Li3PS4 in I-42m, tetragonal (gap: HSE06, wavelength: 193, period: 100, width: 30, height: 150) was studied in Meep, on r2SCAN with the gap of HSE06, where its extinction ratio of the wire grid at 193 nm equals 36.5 dB and its wire-grid polarizer transmittance at 193 nm equals 24 %.